Simulation summary

BaPb intermetallic (Cmcm) by PBEsol with the coupling to phonons -> Sommerfeld coefficient 2.02 mJ/(mol K²)
Y2PaRu2 (C2/c) by PBEsol with the coupling to phonons -> Sommerfeld coefficient 39.64 mJ/(mol K²)
EuGe2-type BaSi2 by PBEsol with the coupling to phonons -> Sommerfeld coefficient 3.38 mJ/(mol K²)
VB3 (vanadium boride) (R-3m) by PBEsol with the coupling to phonons -> Sommerfeld coefficient 2.70 mJ/(mol K²)
W2Tc5Ge2 (tungsten technetium germanide) (I4/mmm) by PBEsol with the coupling to phonons -> Sommerfeld coefficient 22.56 mJ/(mol K²)
LiMgCoB6 (lithium magnesium cobalt boride) (Pmma) by PBEsol with the coupling to phonons -> Sommerfeld coefficient 8.21 mJ/(mol K²)
NiAlSi (nickel aluminum silicide) (F-43m) by PBEsol with the coupling to phonons -> Sommerfeld coefficient 3.23 mJ/(mol K²)
In3S4 (R-3m) by PBEsol with the coupling to phonons -> Sommerfeld coefficient 3.58 mJ/(mol K²)